How well do first-principles methods describe Sm2CoGa8 (P4/mmm)?

Lattice constant a. Calculations give 4.287 Å with PBE. Measurements give 4.264 Å (Ho2CoGa8 type).

Lattice constant c. Calculations give 11.28 Å with PBE. In the lab it is 11.14 Å (Ho2CoGa8 type).